Mn2NbVO8 [P2/m] | MACE-MPA-0 (machine-learned potential) | lowest zone-centre optic mode frequency (negative when imaginary): -261.5 cm-1